compound & symmetry & theory & result \\
\hline
SrPtZn2 & #160 & PET-OMat-S (machine-learned potential) & formation energy -0.6 eV/atom \\
SrRu2GeP & #107 & PET-OMat-S (machine-learned potential) & lowest optical phonon at the zone centre (negative if imaginary) 111.1 cm⁻¹ \\
Be3CdSeTe3 & #160 & DFT-PBEsol & formation energy -0.4 eV/atom \\
CuCNSe & #160 & G0W0+BSE & refractive index at 589 nm with excitons 2.353 \\